| Crystal | System | Functional | Remark | Arrhenius Ea for molecular desorption at 250 °C [eV] | log10 of the first-order rate constant for molecular desorption in s⁻¹ at 150 °C | log10 of the first-order rate constant for molecular desorption in s⁻¹ at 250 °C | log10 of the first-order rate constant for molecular desorption in s⁻¹ at 350 °C | log10 of the first-order rate constant for molecular desorption in s⁻¹ at 450 °C |
|---|---|---|---|---|---|---|---|---|
| OH-terminated amorphous SiO2 (4.1 OH nm⁻²) | (cyclopentadienyl)indium adsorbed, slab cell with a surface area of 1.45 nm² | transition-state theory on ωB97M-V//r2SCAN+rVV10 | not checked against measurements; one patch of a glass that a learned potential made; the reference surface relaxed to a lower form; the slab has a lower form | 0.78 | 6.7 | 8.5 | 9.7 | 10.5 |